Computed values

Formula, Space group, Case, Functional, Remark, Result, measured
HfNiGe, P63mc, -, BEEF-vdW, -, density of states within about 0.2 eV of the Fermi level 0.246 states/eV per atom, -
InSiTe3, "P-31m, trigonal", "Sr_In, 1 out of 6", HSE06+D3(BJ), doubtful: it includes the strain energy of another functional's geometry, substitution energy -1.5 eV, -
CuAg7, "I4/mmm, tetragonal", "neutral Cu_Ag (next to 8 Ag and 4 Cu), 32-atom simulation cell", hybrid DFT (HSE06), -, density of states within about 0.4 eV of the Fermi level 0.239 states/eV per atom, -
Sn2In5, "C2/m, monoclinic", -, DFT-PBEsol, doubtful, density of states within about 0.2 eV of the Fermi level 0.444 states/eV per atom, -
InFe7N2, "Fm-3m, cubic", "Ga_In, 1 out of 4", SOGGA, doubtful: it includes the strain energy of another functional's geometry, substitution energy -0.9 eV, -
MoTaS4, "R3m, rhombohedral", "neutral H_i, 24-site supercell, all Δμ = 0 relative to the elemental phases", vdW-DF-C09, doubtful: it includes the strain energy of another functional's geometry, defect formation energy -0.7 eV, -
FGT, "P63/mmc, hexagonal", "sheet, 1L", rVV10, -, calculated band gap 0.0 eV, -
sodium strontium orthoborate, "C2/m, monoclinic", -, DFT (r2SCAN), -, calculated band gap 4.5 eV, -
tetragonal diiron boride, "I4/mcm, tetragonal", -, r2SCAN+rVV10, -, net moment 1.5 μB/atom, saturation moment per atom 1.27 μB (extrapolated to 0 K)
InIr2Sc, "Fm-3m, cubic", "neutral V_In, 32-site supercell, all Δμ = 0 relative to the elemental phases", r2SCAN+SOC, -, defect formation energy 3.5 eV, -
(010) Co2La2Ge2N surface, "C2/m, monoclinic", 9.8 Å thick film, vdW-DF3-opt2, -, calculated band gap 0.0 eV, -
GaInSrS4, "I222, orthorhombic", -, r2SCAN+D3(BJ), -, onset of strong absorption (10 per μm) 3.710 eV; reflectance at 589 nm 17.41 %; refractive index at 589 nm 2.432; extinction coefficient at 589 nm 0.000; refractive index at 193 nm 2.564; extinction coefficient at 193 nm 1.895, -
In4K4AsP3, "P1, triclinic", -, r2SCAN+D3(BJ), -, volume 29 Å³/atom, -
chalcopyrite silver aluminium telluride, -, "Pb_Ag, 1 out of 8", DFT-PBEsol, -, substitution energy 1.7 eV, -
Zr2Al4C5, "C2/m, monoclinic", -, HISS, -, density of states within about 0.4 eV of the Fermi level 0.073 states/eV per atom, -
Fe4TaSc, "F-43m, cubic", "Hf_Ta, 1 out of 4", DFT (r2SCAN), -, lattice constant a 6.965 Å; mean distance from the doped site to its 16 nearest neighbours 2.935 Å; change in volume per atom 1.069 %, -